B3 BeTe (110) was studied in G0W0 from r2SCAN, with the vacuum from r2SCAN, where its G0W0 electron affinity equals 3.14 eV and its G0W0 ionization potential of the most stable surface equals 6.40 eV. Within G0W0 from r2SCAN, with the vacuum from r2SCAN, the (100) surface of Li2SnTeO6 (Pnn2) is found to have a G0W0 electron affinity of 4.70 eV and a G0W0 ionization potential of the most stable surface of 9.75 eV. Within G0W0 from r2SCAN, with the vacuum from r2SCAN, monoclinic CaScH5 (111) (C2/c) is found to have a G0W0 electron affinity of 3.12 eV and a G0W0 ionization potential of the most stable surface of 6.09 eV. orthorhombic Ho3GaO6 (110) (Cmc2_1) was studied in G0W0 from r2SCAN, with the vacuum from r2SCAN (remark: 4f levels left out), where its G0W0 electron affinity equals 0.98 eV and its G0W0 ionization potential of the most stable surface equals 6.94 eV. Within G0W0 from r2SCAN, with the vacuum from r2SCAN, zinc blende BeS (110) (F-43m) is found to have a G0W0 electron affinity of 2.98 eV and a G0W0 ionization potential of the most stable surface of 7.87 eV. cation-ordered orthorhombic ZnTiN2 (100) was studied in G0W0 from r2SCAN, with the vacuum from r2SCAN, where its G0W0 electron affinity equals 1.90 eV and its G0W0 ionization potential of the most stable surface equals 5.51 eV. Within G0W0 from r2SCAN, with the vacuum from r2SCAN, orthorhombic Li2SiO3 (100) (Cmc2_1) is found to have a G0W0 electron affinity of -0.63 eV and a G0W0 ionization potential of the most stable surface of 8.35 eV. zinc blende BePo (110) (F-43m) was studied in band alignment in G0W0 (on r2SCAN's bands), where its G0W0 electron affinity equals 3.06 eV, its G₀W₀ VBO for holes coming from rutile TiO2 equals -2.49 eV, its lower of the G0W0 electron and hole injection barriers from rutile TiO2 equals -2.49 eV and its G0W0 conduction band offset at the most stable surface relative to rutile TiO2 equals 1.73 eV. orthorhombic BiInTe (001) (Pnma) was studied in band alignment in G0W0 (on r2SCAN's bands), where its G0W0 electron affinity equals 4.51 eV. Within band alignment in G0W0 (on r2SCAN's bands), B3 AlP (110) (against: Si) is found to have a G0W0 electron affinity of 4.09 eV, a conduction band discontinuity ΔEc relative to Si from one-shot GW of 0.53 eV, a hole injection barrier from Si (G0W0) of 0.79 eV and a minimum band offset relative to Si (G0W0) of 0.53 eV. Within band alignment in G0W0 (on r2SCAN's bands), tetragonal Cd3SiO5 (101) (P4/nmm) is found to have a G0W0 electron affinity of 4.52 eV, a G0W0 driving force for photocatalytic hydrogen evolution at pH 7 of -0.50 eV, an OER overpotential χ(O₂) supplied by the G₀W₀ valence band edge at pH 7 of 2.16 eV and a lesser of the water reduction and oxidation margins at pH 7 from G_0W_0 band edges of the most stable face of -0.50 eV. Within G0W0 from r2SCAN, with the vacuum from r2SCAN, the (03-32) surface of Sc2TeO6 (P321) (remark: about 0.3 eV more on a face of like energy) is found to have a G0W0 electron affinity of 3.03 eV and a G0W0 ionization potential of the most stable surface of 8.77 eV.